Computed values

crystal, space group, system, functional, mean distance from Sn to its 2 nearest neighbours [Å], mean distance from Pb to its 2 nearest neighbours [Å]
Sn₂Pb₂S₂SeTe, "Pm, no. 6", "superlattice, 2/2 stacking", PBEsol, 2.795, 2.925